1. Pt$_2$B [P6$_3$/mmc, no. 194], Fe replacing Pt (Fe$_{\mathrm{Pt}}$), 1 out of 16: hybrid DFT (HSE06) (remark: doubtful: it includes the strain energy of another functional's geometry) substitution energy E$_{sub}$ -0.01 eV
2. alpha-RbN3 [I4/mcm], Na substituting for Rb, 1 in 8: PBEsol+D3 (remark: doubtful: it includes the strain energy of another functional's geometry) substitution energy E$_{sub}$ 0.77 eV
3. CdI2-type NiO$_2$, Au replacing Ni (Au$_{\mathrm{Ni}}$), 1 out of 9: vdW-DF-cx (remark: doubtful: it includes the strain energy of another functional's geometry) substitution energy E$_{sub}$ 3.49 eV
4. Pd$_2$AgSn [P4/mmm, no. 123], Pt replacing Pd (Pt$_{\mathrm{Pd}}$) (next to 8 Pd and 4 Sn), 1 out of 16: MACE-MPA-0 (machine-learned potential) substitution energy E$_{sub}$ 0.14 eV
5. W$_4$MoGe$_5$Si$_5$ [P1, no. 1], Bi replacing Ge (Bi$_{\mathrm{Ge}}$) (next to 2 Ge, 3 Si and 5 W), 1 out of 10: vdW-DF3-opt1 (remark: doubtful: it includes the strain energy of another functional's geometry) substitution energy E$_{sub}$ 2.97 eV
6. Mo2SeTe3 [P1], I substituting for Se (site 1 of 2), 1 in 4: hybrid DFT (HSE06) (remark: doubtful: it includes the strain energy of another functional's geometry) substitution energy E$_{sub}$ 1.71 eV
7. chalcopyrite CuInS$_2$ [I-42d, no. 122], Be replacing Cu (Be$_{\mathrm{Cu}}$), 1 out of 8: MACE-MPA-0+D3(BJ) (machine-learned potential) substitution energy E$_{sub}$ -0.71 eV
8. LuAlNb$_2$O$_8$ [P1, no. 1], Ti replacing Nb (Ti$_{\mathrm{Nb}}$) (6-fold site), 1 out of 6: DFT (PBEsol) (remark: doubtful: it relaxed to a cell whose proportions differ from the given one's by over 8%) substitution energy E$_{sub}$ 1.73 eV
9. La$_3$Ir$_7$Pd$_2$ [C2/m, no. 12], Ag replacing Ir (Ag$_{\mathrm{Ir}}$) (6-fold site), 1 out of 21: DFT (PBEsol) substitution energy E$_{sub}$ 0.62 eV
10. Nb$_2$C [Pnma, no. 62], vanadium replacing Nb (site 2 of 2), 1 out of 16: r²SCAN+SOC (remark: doubtful: it includes the strain energy of another functional's geometry) substitution energy E$_{sub}$ 0.38 eV
11. HfTaVSi6 [P2], As substituting for Si (next to 1 Hf, 5 Si, 1 Ta and 3 V), 1 in 24: WC (remark: doubtful: it includes the strain energy of another functional's geometry) substitution energy E$_{sub}$ 0.39 eV
12. gamma-MoC [P-6m2], Ag substituting for Mo, 1 in 18: DFT (PBEsol) substitution energy E$_{sub}$ 5.20 eV
13. Cd3Hg2Se4Te [P1], Zn substituting for Hg (next to 2 Se and 2 Te), 1 in 6: SevenNet-l3i5 (machine-learned potential) substitution energy E$_{sub}$ -0.83 eV
14. SrCaH$_2$B$_5$O$_{10}$Cl [P1, no. 1], Si replacing B (Si$_{\mathrm{B}}$) (site 5 of 5), 1 out of 10: DFT (r2SCAN) substitution energy E$_{sub}$ 2.79 eV
15. V$_2$IrCoGe$_2$ [Pm, no. 6], Ni replacing Ir (Ni$_{\mathrm{Ir}}$) (site 3 of 4), 1 out of 8: PET-OMat-S (machine-learned potential) substitution energy E$_{sub}$ 0.34 eV
16. Ni$_6$In$_2$C [P4/mmm, no. 123], Cl replacing C (Cl$_{\mathrm{C}}$), 1 out of 4: hybrid DFT (HSE06) substitution energy E$_{sub}$ 1.28 eV
17. LaRhSn2 [R-3m], Pd substituting for Rh, 1 in 8: DFT (r2SCAN) substitution energy E$_{sub}$ -0.21 eV
18. bcc Mo, Ag substitutional (Ag$_{\mathrm{Mo}}$), 1 out of 32: PET-MAD-S 1.6 (machine-learned potential) substitution energy E$_{sub}$ 1.96 eV
19. CsLiMnTe$_2$ [I-4m2, no. 119], Cr replacing Mn (Cr$_{\mathrm{Mn}}$), 1 out of 5: DFT (PBEsol) (remark: not the ground state) substitution energy E$_{sub}$ 0.78 eV
20. CaCu$_2$P$_2$ [I4/mmm, no. 139], Cl replacing P (Cl$_{\mathrm{P}}$), 1 out of 18: DFT (LDA) (remark: doubtful: it includes the strain energy of another functional's geometry) substitution energy E$_{sub}$ -0.05 eV
21. AuAgF$_6$ [P312, no. 149], Cd replacing Ag (Cd$_{\mathrm{Ag}}$), 1 out of 6: DFT (PBEsol) substitution energy E$_{sub}$ -2.39 eV
22. HfSn$_3$S$_7$Te [P3m1, no. 156], In replacing Hf (In$_{\mathrm{Hf}}$), 1 out of 4: rVV10 substitution energy E$_{sub}$ 4.01 eV
23. Mo2CrRuN4 [P-3m1], C substituting for N (next to 3 Mo and 3 Ru), 1 in 16: hybrid DFT (HSE06) (remark: doubtful) substitution energy E$_{sub}$ -4.60 eV
24. melilite-type Eu$_2$MgSi$_2$O$_7$, La replacing Eu (La$_{\mathrm{Eu}}$), 1 out of 8: hybrid DFT (HSE06) substitution energy E$_{sub}$ 1.24 eV